DFT results

formula  space group  case  functional  mean dopant-site bond length (CN = 6) [angstrom]  relative change in volume per atom [%]
Pb2SSe  Pmmm  Br substituting for S (site 1 of 2), 1 in 6  DFT (r2SCAN)  3.236  2.154